Fe3PtNi2 (space group Cmmm)
functional: GGA-PBE
V/N: 12.2 Å³/atom

GeBiSbTe4 (space group #160), sheet, layer number N = 1
functional: LDA
remark: doubtful
electron affinity: 4.98 eV

cesium rubidium tin iodide (CsRbSnI6) (space group #216)
functional: PET-OMAD-S (machine-learned potential)
V/N: 42.2 Å³/atom

TiCoSb (titanium cobalt antimonide) (space group #160), substitutional Sn impurity at the Sb site, -2% biaxial strain in the (111) plane (indexed on the ordered cell), 1 in 8
functional: LDA
calculated largest gap near E_F: 0.987 eV
calculated energy gap between occupied and unoccupied states: 0.000 eV

Hg2As3I(001) (space group #15), 12.5 Å thick film
functional: GGA-PBEsol
electron work function: 4.48 eV

half-Heusler yttrium platinum antimonide(110), 11.5 Å thick film
functional: GGA-PBEsol
surface energy σ: 1.31 J m⁻²

LaYO3 (space group P21/m), neutral O vacancy (next to 3 La and 1 Y), 30-atom cell, from the pure elements
functional: RPBE
remark: doubtful: it includes the strain energy of another functional's geometry
formation energy: 6.29 eV

gallium aluminum antimonide (GaAlSb2) (space group #160), (11-20) surface, 4.3 Å thick film
functional: GGA-PBEsol
surface energy σ: 0.51 J m⁻²